With r²SCAN shifted to the HSE06 gap, we obtain for K<sub>2</sub>Ce(PO<sub>4</sub>)<sub>2</sub> in P2<sub>1</sub>/c a direct absorption edge (α = 1 μm⁻¹) of 3.13 eV, a theoretical onset energy in excess of the band gap E<sub>g</sub> of 0.01 eV, a direct absorption edge (α = 10 μm⁻¹) of 3.20 eV, an α<sub>dir</sub>(589 nm) of 0.00 per μm and an ideal solar conversion efficiency of a 0.5 micron thick PV cell without phonon-assisted absorption of 3.2 %.
With r²SCAN+rVV10 shifted to the HSE06 gap, we obtain for Rb2HfBr2F4 in I4/mmm a direct absorption edge (α = 1 μm⁻¹) of 6.73 eV, a theoretical onset energy in excess of the band gap E<sub>g</sub> of 0.00 eV, a direct absorption edge (α = 10 μm⁻¹) of 6.75 eV, an α<sub>dir</sub>(589 nm) of 0.00 per μm and an ideal solar conversion efficiency of a 0.5 micron thick PV cell without phonon-assisted absorption of 0.0 %.
Calculations on Dy<sub>2</sub>VO<sub>5</sub> in P2<sub>1</sub>/c with r²SCAN+U shifted to the HSE06 gap (remark: 4f levels left out) yield a direct absorption edge (α = 1 μm⁻¹) of 3.14 eV, a theoretical onset energy in excess of the band gap E<sub>g</sub> of 0.12 eV, a direct absorption edge (α = 10 μm⁻¹) of 5.41 eV, an α<sub>dir</sub>(589 nm) of 0.00 per μm and an ideal solar conversion efficiency of a 0.5 micron thick PV cell without phonon-assisted absorption of 1.9 %.
With r²SCAN+rVV10 shifted to the HSE06 gap, we obtain for KNa2InCl6 in R3 a direct absorption edge (α = 1 μm⁻¹) of 5.32 eV, a theoretical onset energy in excess of the band gap E<sub>g</sub> of 0.06 eV, a direct absorption edge (α = 10 μm⁻¹) of 5.58 eV, an α<sub>dir</sub>(589 nm) of 0.00 per μm and an ideal solar conversion efficiency of a 0.5 micron thick PV cell without phonon-assisted absorption of 0.0 %.
Calculations on LiNiBO<sub>3</sub> in P-1 with r²SCAN+U shifted to the HSE06 gap yield a direct absorption edge (α = 1 μm⁻¹) of 4.79 eV, a theoretical onset energy in excess of the band gap E<sub>g</sub> of 0.13 eV, a direct absorption edge (α = 10 μm⁻¹) of 5.39 eV, an α<sub>dir</sub>(589 nm) of 0.00 per μm and an ideal solar conversion efficiency of a 0.5 micron thick PV cell without phonon-assisted absorption of 0.0 %.
With r²SCAN shifted to the HSE06 gap, we obtain for SrCaBiCmO6 in P-1 a direct absorption edge (α = 1 μm⁻¹) of 2.81 eV, a theoretical onset energy in excess of the band gap E<sub>g</sub> of 0.24 eV, a direct absorption edge (α = 10 μm⁻¹) of 2.96 eV, an α<sub>dir</sub>(589 nm) of 0.00 per μm and an ideal solar conversion efficiency of a 0.5 micron thick PV cell without phonon-assisted absorption of 6.4 %.
With r²SCAN+rVV10 shifted to the HSE06 gap, we obtain for KAgThCl<sub>6</sub> in P-31c a direct absorption edge (α = 1 μm⁻¹) of 5.33 eV, a theoretical onset energy in excess of the band gap E<sub>g</sub> of 0.03 eV, a direct absorption edge (α = 10 μm⁻¹) of 5.51 eV, an α<sub>dir</sub>(589 nm) of 0.00 per μm and an ideal solar conversion efficiency of a 0.5 micron thick PV cell without phonon-assisted absorption of 0.0 %.
With r²SCAN shifted to the HSE06 gap, we obtain for AlAsO<sub>4</sub> in Cmmm a direct absorption edge (α = 1 μm⁻¹) of 4.41 eV, a theoretical onset energy in excess of the band gap E<sub>g</sub> of 0.83 eV, a direct absorption edge (α = 10 μm⁻¹) of 5.82 eV, an α<sub>dir</sub>(589 nm) of 0.00 per μm and an ideal solar conversion efficiency of a 0.5 micron thick PV cell without phonon-assisted absorption of 0.0 %.
Calculations on Fe<sub>2</sub>O(CO<sub>3</sub>)<sub>2</sub> in C2/c with r²SCAN+U+rVV10 shifted to the HSE06 gap yield a direct absorption edge (α = 1 μm⁻¹) of 4.12 eV, a theoretical onset energy in excess of the band gap E<sub>g</sub> of 0.09 eV, a direct absorption edge (α = 10 μm⁻¹) of 4.32 eV, an α<sub>dir</sub>(589 nm) of 0.00 per μm and an ideal solar conversion efficiency of a 0.5 micron thick PV cell without phonon-assisted absorption of 0.0 %.
With r²SCAN+rVV10 shifted to the HSE06 gap, we obtain for FrTl<sub>5</sub>Br<sub>6</sub> in C2/m a direct absorption edge (α = 1 μm⁻¹) of 3.45 eV, a theoretical onset energy in excess of the band gap E<sub>g</sub> of 0.11 eV, a direct absorption edge (α = 10 μm⁻¹) of 4.03 eV, an α<sub>dir</sub>(589 nm) of 0.00 per μm and an ideal solar conversion efficiency of a 0.5 micron thick PV cell without phonon-assisted absorption of 1.5 %.
With r²SCAN+rVV10 shifted to the HSE06 gap, we obtain for C<sub>4</sub>H<sub>12</sub>CuN<sub>8</sub> in P-1 a direct absorption edge (α = 1 μm⁻¹) of 3.03 eV, a theoretical onset energy in excess of the band gap E<sub>g</sub> of 0.00 eV, a direct absorption edge (α = 10 μm⁻¹) of 4.21 eV, an α<sub>dir</sub>(589 nm) of 0.00 per μm and an ideal solar conversion efficiency of a 0.5 micron thick PV cell without phonon-assisted absorption of 3.5 %.
Calculations on Cs<sub>2</sub>PaI<sub>5</sub>F in I4mm with r²SCAN+rVV10 shifted to the HSE06 gap yield a direct absorption edge (α = 1 μm⁻¹) of 4.09 eV, a theoretical onset energy in excess of the band gap E<sub>g</sub> of 0.87 eV, a direct absorption edge (α = 10 μm⁻¹) of 5.33 eV, an α<sub>dir</sub>(589 nm) of 0.00 per μm and an ideal solar conversion efficiency of a 0.5 micron thick PV cell without phonon-assisted absorption of 0.2 %.
With r²SCAN shifted to the HSE06 gap with spin–orbit coupling, we obtain for BiPO<sub>4</sub> in P2<sub>1</sub>/m a direct absorption edge (α = 1 μm⁻¹) of 4.75 eV, a theoretical onset energy in excess of the band gap E<sub>g</sub> of 0.11 eV, a direct absorption edge (α = 10 μm⁻¹) of 4.90 eV, an α<sub>dir</sub>(589 nm) of 0.00 per μm and an ideal solar conversion efficiency of a 0.5 micron thick PV cell without phonon-assisted absorption of 0.0 %.
With r²SCAN shifted to the HSE06 gap, we obtain for K<sub>2</sub>CuP<sub>2</sub>O<sub>7</sub> in Pnma a direct absorption edge (α = 1 μm⁻¹) of 4.34 eV, a theoretical onset energy in excess of the band gap E<sub>g</sub> of 0.05 eV, a direct absorption edge (α = 10 μm⁻¹) of 4.34 eV, an α<sub>dir</sub>(589 nm) of 0.00 per μm and an ideal solar conversion efficiency of a 0.5 micron thick PV cell without phonon-assisted absorption of 0.0 %.
Calculations on YAuOSe in P2<sub>1</sub> with r²SCAN shifted to the HSE06 gap yield a direct absorption edge (α = 1 μm⁻¹) of 2.98 eV, a theoretical onset energy in excess of the band gap E<sub>g</sub> of 0.29 eV, a direct absorption edge (α = 10 μm⁻¹) of 3.30 eV, an α<sub>dir</sub>(589 nm) of 0.00 per μm and an ideal solar conversion efficiency of a 0.5 micron thick PV cell without phonon-assisted absorption of 5.0 %.
With r²SCAN+rVV10 shifted to the HSE06 gap, we obtain for C14H24AuKN2O6S2 in P-1 a direct absorption edge (α = 1 μm⁻¹) of 4.87 eV, a theoretical onset energy in excess of the band gap E<sub>g</sub> of 0.10 eV, a direct absorption edge (α = 10 μm⁻¹) of 5.74 eV, an α<sub>dir</sub>(589 nm) of 0.00 per μm and an ideal solar conversion efficiency of a 0.5 micron thick PV cell without phonon-assisted absorption of 0.0 %.
With r²SCAN+rVV10 shifted to the HSE06 gap, we obtain for C<sub>10</sub>H<sub>22</sub>O<sub>2</sub>Sn in P-1 a direct absorption edge (α = 1 μm⁻¹) of 4.74 eV, a theoretical onset energy in excess of the band gap E<sub>g</sub> of 0.33 eV, a direct absorption edge (α = 10 μm⁻¹) of 4.78 eV, an α<sub>dir</sub>(589 nm) of 0.00 per μm and an ideal solar conversion efficiency of a 0.5 micron thick PV cell without phonon-assisted absorption of 0.0 %.
With r²SCAN shifted to the HSE06 gap with spin–orbit coupling, we obtain for Pb<sub>2</sub>MgCl<sub>6</sub> in P4<sub>2</sub>/mnm a direct absorption edge (α = 1 μm⁻¹) of 3.93 eV, a theoretical onset energy in excess of the band gap E<sub>g</sub> of 0.10 eV, a direct absorption edge (α = 10 μm⁻¹) of 4.16 eV, an α<sub>dir</sub>(589 nm) of 0.00 per μm and an ideal solar conversion efficiency of a 0.5 micron thick PV cell without phonon-assisted absorption of 0.1 %.
Calculations on Ca<sub>3</sub>EuBr<sub>8</sub> in R-3m with r²SCAN+rVV10 shifted to the HSE06 gap yield a direct absorption edge (α = 1 μm⁻¹) of 3.12 eV, a theoretical onset energy in excess of the band gap E<sub>g</sub> of 0.08 eV, a direct absorption edge (α = 10 μm⁻¹) of 7.72 eV, an α<sub>dir</sub>(589 nm) of 0.00 per μm and an ideal solar conversion efficiency of a 0.5 micron thick PV cell without phonon-assisted absorption of 3.1 %.
Calculations on CsUCl<sub>5</sub> in C2/c with r²SCAN+U shifted to the HSE06 gap yield a direct absorption edge (α = 1 μm⁻¹) of 4.53 eV, a theoretical onset energy in excess of the band gap E<sub>g</sub> of 1.18 eV, a direct absorption edge (α = 10 μm⁻¹) of 4.95 eV, an α<sub>dir</sub>(589 nm) of 0.00 per μm and an ideal solar conversion efficiency of a 0.5 micron thick PV cell without phonon-assisted absorption of 0.1 %.
With r²SCAN+U shifted to the HSE06 gap, we obtain for MgMnSiO<sub>5</sub> in P-1 a direct absorption edge (α = 1 μm⁻¹) of 3.33 eV, a theoretical onset energy in excess of the band gap E<sub>g</sub> of 0.11 eV, a direct absorption edge (α = 10 μm⁻¹) of 3.38 eV, an α<sub>dir</sub>(589 nm) of 0.00 per μm and an ideal solar conversion efficiency of a 0.5 micron thick PV cell without phonon-assisted absorption of 1.8 %.
Calculations on Rb<sub>3</sub>SrCd<sub>2</sub>Cl<sub>9</sub> in P-3m1 with r²SCAN+rVV10 shifted to the HSE06 gap yield a direct absorption edge (α = 1 μm⁻¹) of 5.14 eV, a theoretical onset energy in excess of the band gap E<sub>g</sub> of 0.48 eV, a direct absorption edge (α = 10 μm⁻¹) of 5.70 eV, an α<sub>dir</sub>(589 nm) of 0.00 per μm and an ideal solar conversion efficiency of a 0.5 micron thick PV cell without phonon-assisted absorption of 0.0 %.
Calculations on Rb<sub>2</sub>ThMo<sub>3</sub>O<sub>12</sub> in C2/c with r²SCAN shifted to the HSE06 gap yield a direct absorption edge (α = 1 μm⁻¹) of 5.05 eV, a theoretical onset energy in excess of the band gap E<sub>g</sub> of 0.01 eV, a direct absorption edge (α = 10 μm⁻¹) of 5.37 eV, an α<sub>dir</sub>(589 nm) of 0.00 per μm and an ideal solar conversion efficiency of a 0.5 micron thick PV cell without phonon-assisted absorption of 0.0 %.
With r²SCAN+U shifted to the HSE06 gap, we obtain for MnTa<sub>2</sub>O<sub>6</sub> in P4<sub>2</sub>/mnm a direct absorption edge (α = 1 μm⁻¹) of 3.46 eV, a theoretical onset energy in excess of the band gap E<sub>g</sub> of 0.24 eV, a direct absorption edge (α = 10 μm⁻¹) of 3.82 eV, an α<sub>dir</sub>(589 nm) of 0.00 per μm and an ideal solar conversion efficiency of a 0.5 micron thick PV cell without phonon-assisted absorption of 1.4 %.
Calculations on C14H8Br2O2 in P21212 with r²SCAN+rVV10 shifted to the HSE06 gap yield a direct absorption edge (α = 1 μm⁻¹) of 3.65 eV, a theoretical onset energy in excess of the band gap E<sub>g</sub> of 0.12 eV, a direct absorption edge (α = 10 μm⁻¹) of 3.99 eV, an α<sub>dir</sub>(589 nm) of 0.00 per μm and an ideal solar conversion efficiency of a 0.5 micron thick PV cell without phonon-assisted absorption of 0.7 %.
Calculations on LiVO(PO4) in Pnma with r²SCAN+U shifted to the HSE06 gap yield a direct absorption edge (α = 1 μm⁻¹) of 3.72 eV, a theoretical onset energy in excess of the band gap E<sub>g</sub> of 0.32 eV, a direct absorption edge (α = 10 μm⁻¹) of 5.11 eV, an α<sub>dir</sub>(589 nm) of 0.00 per μm and an ideal solar conversion efficiency of a 0.5 micron thick PV cell without phonon-assisted absorption of 0.7 %.
Calculations on Rb<sub>4</sub>SrBr<sub>6</sub> in R-3c with r²SCAN+rVV10 shifted to the HSE06 gap yield a direct absorption edge (α = 1 μm⁻¹) of 5.53 eV, a theoretical onset energy in excess of the band gap E<sub>g</sub> of 0.04 eV, a direct absorption edge (α = 10 μm⁻¹) of 6.43 eV, an α<sub>dir</sub>(589 nm) of 0.00 per μm and an ideal solar conversion efficiency of a 0.5 micron thick PV cell without phonon-assisted absorption of 0.0 %.
Calculations on Na3H2F in C2/c with r²SCAN shifted to the HSE06 gap yield a direct absorption edge (α = 1 μm⁻¹) of 5.84 eV, a theoretical onset energy in excess of the band gap E<sub>g</sub> of 0.63 eV, a direct absorption edge (α = 10 μm⁻¹) of 6.06 eV, an α<sub>dir</sub>(589 nm) of 0.00 per μm and an ideal solar conversion efficiency of a 0.5 micron thick PV cell without phonon-assisted absorption of 0.0 %.
With r²SCAN shifted to the HSE06 gap, we obtain for K2(H6TeO6)(NO3)2·2H2O in P21/c a direct absorption edge (α = 1 μm⁻¹) of 5.84 eV, a theoretical onset energy in excess of the band gap E<sub>g</sub> of 0.53 eV, a direct absorption edge (α = 10 μm⁻¹) of 6.68 eV, an α<sub>dir</sub>(589 nm) of 0.00 per μm and an ideal solar conversion efficiency of a 0.5 micron thick PV cell without phonon-assisted absorption of 0.0 %.
Calculations on AgCu<sub>2</sub>TaS<sub>4</sub> in P-42m with r²SCAN shifted to the HSE06 gap yield a direct absorption edge (α = 1 μm⁻¹) of 3.36 eV, a theoretical onset energy in excess of the band gap E<sub>g</sub> of 0.58 eV, a direct absorption edge (α = 10 μm⁻¹) of 3.53 eV, an α<sub>dir</sub>(589 nm) of 0.00 per μm and an ideal solar conversion efficiency of a 0.5 micron thick PV cell without phonon-assisted absorption of 1.5 %.
Calculations on Sr<sub>3</sub>Ga<sub>2</sub>HfO<sub>8</sub> in P-3m1 with r²SCAN shifted to the HSE06 gap yield a direct absorption edge (α = 1 μm⁻¹) of 5.19 eV, a theoretical onset energy in excess of the band gap E<sub>g</sub> of 0.06 eV, a direct absorption edge (α = 10 μm⁻¹) of 6.18 eV, an α<sub>dir</sub>(589 nm) of 0.00 per μm and an ideal solar conversion efficiency of a 0.5 micron thick PV cell without phonon-assisted absorption of 0.0 %.
With r²SCAN+rVV10 shifted to the HSE06 gap, we obtain for C<sub>13</sub>H<sub>16</sub>N<sub>4</sub>O<sub>5</sub> in Cc a direct absorption edge (α = 1 μm⁻¹) of 3.97 eV, a theoretical onset energy in excess of the band gap E<sub>g</sub> of 0.02 eV, a direct absorption edge (α = 10 μm⁻¹) of 4.53 eV, an α<sub>dir</sub>(589 nm) of 0.00 per μm and an ideal solar conversion efficiency of a 0.5 micron thick PV cell without phonon-assisted absorption of 0.0 %.